DFT results

| Crystal | Case | Functional | Remark | Result |
|---|---|---|---|---|
| surface reaction CH₂C(C)CH₂_ads → CH₂C(C)CH_ads + H_ads on single-crystal Ru(101̄1) | - | harmonic transition-state theory on RPBE//rev-vdW-DF2 | - | base-10 logarithm of the forward reaction rate constant in s⁻¹ at 200 °C 6.7; base-10 logarithm of the forward reaction rate constant in s⁻¹ at 300 °C 7.8; base-10 logarithm of the forward reaction rate constant in s⁻¹ at 400 °C 8.6; base-10 logarithm of the per-site reverse rate constant in s⁻¹ at 300 °C and unit coverages 6.9 |
| H₂* dissociation to 2 H* on Mo(321) pre-covered with 13.5 H atoms/nm² | cell cross-section 1.11 nm^2 | harmonic transition-state theory on r2SCAN+rVV10//rev-vdW-DF2 | the same calculation in rev-vdW-DF2 missed its lab check on clean surfaces' barriers | base-10 logarithm of the forward reaction rate constant in s⁻¹ at 200 °C 13.0; base-10 logarithm of the forward reaction rate constant in s⁻¹ at 300 °C 13.1; base-10 logarithm of the forward reaction rate constant in s⁻¹ at 400 °C 13.0; base-10 logarithm of the per-site reverse rate constant in s⁻¹ at 300 °C and unit coverages 6.9; log₁₀ of the reaction probability per gas-surface collision at 300 °C, without blocking by the layer -0.1 |